| formula | space group | functional | result | experiment |
|---|---|---|---|---|
| Cd3 Pr2 Sb4 | P2_1/m, no. 11 | r²SCAN+rVV10 | density ρ 6.68 g/cm³; ΔE vs. competing phases 30 meV atom⁻¹; Fermi-level density of states 0.16 per eV per atom | - |
| As2 La1 Ti1 | P4/nmm, no. 129 | r²SCAN+rVV10 | density ρ 5.74 g/cm³; ΔE vs. competing phases 268 meV atom⁻¹; cohesive energy Ec 5.01 eV per atom; Fermi-level density of states 0.73 per eV per atom | - |
| zirconium nitride | P6_3/mmc, no. 194 | PBEsol | density ρ 7.12 g/cm³; ΔE vs. competing phases 375 meV atom⁻¹; Fermi-level density of states 0.35 per eV per atom | ZrN (cubic, Fm-3m): density = 7.32 g/cm³ (293 K) |
| Rh5As4P | Pnma | r²SCAN+rVV10 | density ρ 9.28 g/cm³; ΔE vs. competing phases 83 meV atom⁻¹; cohesive energy Ec 5.05 eV per atom; Fermi-level density of states 0.38 per eV per atom | - |